Calculated properties

formula	symmetry	functional	result
monoclinic Sc3O2Se2	C2/m	r2SCAN	unscreened plasma frequency 2.30 eV; √⟨v_F²⟩ 2.60 ×10⁵ m/s; ρλ 26.0 ×10⁻¹⁶ Ω m²; ħω_p,min 1.45 eV; ħω_p (max) 2.94 eV; resistivity scaling figure of merit ρλ for the best axis 16.9 ×10⁻¹⁶ Ω m²
TaCrP	P4/nmm	r2SCAN	unscreened plasma frequency 3.17 eV; √⟨v_F²⟩ 3.78 ×10⁵ m/s; ρλ 19.0 ×10⁻¹⁶ Ω m²; ħω_p,min 2.60 eV; ħω_p (max) 3.42 eV; resistivity scaling figure of merit ρλ for the best axis 16.3 ×10⁻¹⁶ Ω m²
tetragonal NiRh3	P4/mmm	r2SCAN	unscreened plasma frequency 6.25 eV; √⟨v_F²⟩ 4.03 ×10⁵ m/s; ρλ 5.44 ×10⁻¹⁶ Ω m²; ħω_p,min 4.86 eV; ħω_p (max) 6.84 eV; resistivity scaling figure of merit ρλ for the best axis 4.49 ×10⁻¹⁶ Ω m²
cubic Ti3Zn	Pm-3m	r2SCAN	unscreened plasma frequency 2.49 eV; √⟨v_F²⟩ 2.02 ×10⁵ m/s; ρλ 18.2 ×10⁻¹⁶ Ω m²
orthorhombic La6Ir4Ag	Cmcm	r2SCAN	unscreened plasma frequency 2.47 eV; √⟨v_F²⟩ 3.53 ×10⁵ m/s; ρλ 30.8 ×10⁻¹⁶ Ω m²; ħω_p,min 2.04 eV; ħω_p (max) 3.01 eV; resistivity scaling figure of merit ρλ for the best axis 20.7 ×10⁻¹⁶ Ω m²
tetragonal BaCrRuP2	I-4m2	r2SCAN	unscreened plasma frequency 3.31 eV; √⟨v_F²⟩ 4.78 ×10⁵ m/s; ρλ 22.2 ×10⁻¹⁶ Ω m²; ħω_p,min 1.60 eV; ħω_p (max) 3.90 eV; resistivity scaling figure of merit ρλ for the best axis 16.5 ×10⁻¹⁶ Ω m²
trigonal MgGeP	P-3m1	r2SCAN	unscreened plasma frequency 0.88 eV; √⟨v_F²⟩ 3.35 ×10⁵ m/s; ρλ 261 ×10⁻¹⁶ Ω m²; ħω_p,min 0.61 eV; ħω_p (max) 0.98 eV; resistivity scaling figure of merit ρλ for the best axis 241 ×10⁻¹⁶ Ω m²
orthorhombic Fe2Pd3	Cmcm	r2SCAN	unscreened plasma frequency 5.45 eV; √⟨v_F²⟩ 5.67 ×10⁵ m/s; ρλ 12.7 ×10⁻¹⁶ Ω m²; ħω_p,min 5.30 eV; ħω_p (max) 5.58 eV; resistivity scaling figure of merit ρλ for the best axis 11.6 ×10⁻¹⁶ Ω m²
orthorhombic La2Ga5Al	Amm2	r2SCAN	unscreened plasma frequency 3.64 eV; √⟨v_F²⟩ 5.96 ×10⁵ m/s; ρλ 23.8 ×10⁻¹⁶ Ω m²; ħω_p,min 2.78 eV; ħω_p (max) 4.88 eV; resistivity scaling figure of merit ρλ for the best axis 13.9 ×10⁻¹⁶ Ω m²
hexagonal Th7Rh3	P63mc	r2SCAN	unscreened plasma frequency 2.06 eV; √⟨v_F²⟩ 2.03 ×10⁵ m/s; ρλ 25.6 ×10⁻¹⁶ Ω m²; ħω_p,min 2.00 eV; ħω_p (max) 2.18 eV; resistivity scaling figure of merit ρλ for the best axis 22.8 ×10⁻¹⁶ Ω m²
rhombohedral MnZr4S8	R-3m	r2SCAN	unscreened plasma frequency 2.26 eV; √⟨v_F²⟩ 3.65 ×10⁵ m/s; ρλ 37.5 ×10⁻¹⁶ Ω m²; ħω_p,min 1.68 eV; ħω_p (max) 2.51 eV; resistivity scaling figure of merit ρλ for the best axis 31.6 ×10⁻¹⁶ Ω m²
La2Bi2O7	Fd-3m	r2SCAN	unscreened plasma frequency 1.72 eV; √⟨v_F²⟩ 1.86 ×10⁵ m/s; ρλ 33.2 ×10⁻¹⁶ Ω m²